Simulation summary

formation of one gas-phase Bi2Br6 molecule from 2 formula units of solid BiBr3, layered C2/m structure, 2 f.u. per primitive cell; rev-vdW-DF2 (remark: this method missed its lab check on differences between like compounds; this functional's sublimation energies depend on the pseudopotentials); static sublimation energy (no vibrations) 220.1 kJ/mol; sublimation enthalpy at 298 K 215.4 kJ/mol
solid Sn(C16H36N3O)2 (C16H36N3O has SMILES CC(C)(C)NCC([O-])(CNC(C)(C)C)CNC(C)(C)C), molecular crystal, space group P21/c, 4 formula units per primitive cell; r2SCAN-D4//rev-vdW-DF2 (remark: the same calculation in rev-vdW-DF2 missed its lab check on differences between like compounds); static sublimation energy (no vibrations) 148.6 kJ/mol; sublimation enthalpy at 298 K (estimated as the static energy minus 2RT) 143.6 kJ/mol; D4 dispersion part of the static sublimation energy 110.0 kJ/mol
solid Ta(hmds)(CH2tBu)2(C3H9NSi) (CH2tBu has SMILES CC(C)(C)[CH2-], C3H9NSi has SMILES C[Si](C)(C)[N-2]), molecular crystal in the P-1 structure, primitive cell of 4 formula units; PBE0-D4//rev-vdW-DF2 (remark: the same calculation in rev-vdW-DF2 missed its lab check on differences between like compounds); static sublimation energy (no vibrations) 109.5 kJ/mol; sublimation enthalpy at 298 K (estimated as the static energy minus 2RT) 104.5 kJ/mol; D4 dispersion part of the static sublimation energy 133.9 kJ/mol
solid Fe(C5H6ClO2)3 (C5H6ClO2 has SMILES CC(=O)C(Cl)=C(C)[O-]), molecular crystal in the C2/c structure, primitive cell of 2 formula units; r2SCAN+rVV10//rev-vdW-DF2 (remark: the same calculation in rev-vdW-DF2 missed its lab check on differences between like compounds); static sublimation energy (no vibrations) 161.3 kJ/mol; sublimation enthalpy at 298 K (estimated as the static energy minus 2RT) 156.3 kJ/mol
sublimation Fe2(hmds)2(NHtBu)2(s) → Fe2(hmds)2(NHtBu)2(g), ordered representation of a disordered molecular crystal, in space group P21/c, primitive cell containing 2 formula units; rev-vdW-DF2 (remark: this method missed its lab check on differences between like compounds; the crystal's bond lengths may be wrong, to judge by measurements; this functional's sublimation energies depend on the pseudopotentials); static sublimation energy (no vibrations) 144.4 kJ/mol; sublimation enthalpy at 298 K (estimated as the static energy minus 2RT) 139.5 kJ/mol; energy to separate the crystal into unrelaxed molecules 149.3 kJ/mol; energy change of a free molecule on relaxing from its shape in the crystal -4.9 kJ/mol
solid C12H37B2N5Si2 (SMILES CN(C)B(N[Si](C)(C)C)N(B(N(C)C)N(C)C)[Si](C)(C)C), molecular crystal, space group P21/c, 4 formula units per primitive cell; PBE0-D4//rev-vdW-DF2 (remark: the same calculation in rev-vdW-DF2 missed its lab check on differences between like compounds); static sublimation energy (no vibrations) 97.9 kJ/mol; sublimation enthalpy at 298 K 94.1 kJ/mol; D4 dispersion part of the static sublimation energy 118.0 kJ/mol
solid Cr(C10H12O)(CO)3 (C10H12O has SMILES OC1CCCc2ccccc21), molecular crystal in the P21/c structure, primitive cell of 8 formula units; PBE0-D4//rev-vdW-DF2 (remark: the same calculation in rev-vdW-DF2 missed its lab check on differences between like compounds); static sublimation energy (no vibrations) 120.4 kJ/mol; sublimation enthalpy at 298 K (estimated as the static energy minus 2RT) 115.4 kJ/mol; D4 dispersion part of the static sublimation energy 102.3 kJ/mol
sublimation 1/2 Zr2(hmds)2(NMe2)4Cl2(s) → ZrC10ClH30N3Si2(g), molecular crystal in the C2/c structure, primitive cell of 2 formula units; r2SCAN+rVV10//rev-vdW-DF2 (remark: the same calculation in rev-vdW-DF2 missed its lab check on differences between like compounds); static sublimation energy (no vibrations) 129.5 kJ/mol; sublimation enthalpy at 298 K (estimated as the static energy minus 2RT) 124.5 kJ/mol
solid Hf(C7H14NO)4 (C7H14NO has SMILES CC(C)N=C([O-])C(C)C), hypothetical P-1 molecular crystal with 4 formula units in the primitive cell, packing taken from the Zr analog; rev-vdW-DF2 (remark: this method missed its lab check on differences between like compounds; this functional's sublimation energies depend on the pseudopotentials); static sublimation energy (no vibrations) 156.6 kJ/mol; sublimation enthalpy at 298 K (estimated as the static energy minus 2RT) 151.7 kJ/mol; energy to separate the crystal into unrelaxed molecules 168.3 kJ/mol; energy change of a free molecule on relaxing from its shape in the crystal -11.7 kJ/mol
solid La(ptac)3(bipy), hypothetical P-1 molecular crystal with 2 formula units in the primitive cell, packing taken from the Ce analog; rev-vdW-DF2 (remark: this method missed its lab check on differences between like compounds; this functional's sublimation energies depend on the pseudopotentials); static sublimation energy (no vibrations) 213.4 kJ/mol; sublimation enthalpy at 298 K (estimated as the static energy minus 2RT) 208.4 kJ/mol; energy to separate the crystal into unrelaxed molecules 230.1 kJ/mol; energy change of a free molecule on relaxing from its shape in the crystal -16.7 kJ/mol
sublimation 1/4 Mg4(OiPr)4(Me)4(s) → MgC4H10O(g), molecular crystal in the P2/c structure, primitive cell of 2 formula units; r2SCAN+rVV10//rev-vdW-DF2 (remark: the same calculation in rev-vdW-DF2 missed its lab check on differences between like compounds); static sublimation energy (no vibrations) 249.1 kJ/mol; sublimation enthalpy at 298 K 243.8 kJ/mol
solid Re(C10H15)(CO)3 (C10H15 has SMILES CC1=C(C)CC(C)=C(C)[CH-]1), molecular crystal, space group P21/c, 4 formula units per primitive cell, hypothetical packing copied from the Mn analogue; r2SCAN-D4//rev-vdW-DF2 (remark: the same calculation in rev-vdW-DF2 missed its lab check on differences between like compounds); static sublimation energy (no vibrations) 91.7 kJ/mol; sublimation enthalpy at 298 K 86.9 kJ/mol; D4 dispersion part of the static sublimation energy 54.7 kJ/mol
sublimation Ga2(C5H4N)2(Me)4(s) → Ga2(C5H4N)2(Me)4(g) (C5H4N has SMILES [c-]1ccccn1), ordered representation of a disordered molecular crystal, in space group C2/c, primitive cell containing 4 formula units; r2SCAN-D4//rev-vdW-DF2 (remark: the same calculation in rev-vdW-DF2 missed its lab check on differences between like compounds); static sublimation energy (no vibrations) 117.8 kJ/mol; sublimation enthalpy at 298 K 113.5 kJ/mol; D4 dispersion part of the static sublimation energy 77.2 kJ/mol
solid Ti(C6H6NO)2(OtBu)2 (C6H6NO has SMILES [O-]Cc1ccccn1), molecular crystal in the P21/c structure, primitive cell of 8 formula units; PBE0-D4//rev-vdW-DF2 (remark: the same calculation in rev-vdW-DF2 missed its lab check on differences between like compounds); static sublimation energy (no vibrations) 135.4 kJ/mol; sublimation enthalpy at 298 K (estimated as the static energy minus 2RT) 130.4 kJ/mol; D4 dispersion part of the static sublimation energy 138.3 kJ/mol
solid Cr(C16H22Si2) (C16H22Si2 has SMILES C[Si](C)(c1ccccc1)[Si](C)(C)c1ccccc1), 4 formula units per primitive unit cell of the Pnma molecular crystal; PBE0-D4//rev-vdW-DF2 (remark: the same calculation in rev-vdW-DF2 missed its lab check on differences between like compounds); static sublimation energy (no vibrations) 110.2 kJ/mol; sublimation enthalpy at 298 K 105.3 kJ/mol; D4 dispersion part of the static sublimation energy 122.0 kJ/mol
sublimation 1/2 Ti2(thd)2(OiPr)6(s) → TiC20H40O5(g), molecular crystal, space group P-1, 1 formula unit per primitive cell, hypothetical structure derived from the Hf analogue, idealized ordered version of a disordered crystal; rev-vdW-DF2 (remark: this method missed its lab check on differences between like compounds; this functional's sublimation energies depend on the pseudopotentials); static sublimation energy (no vibrations) 166.8 kJ/mol; sublimation enthalpy at 298 K 162.9 kJ/mol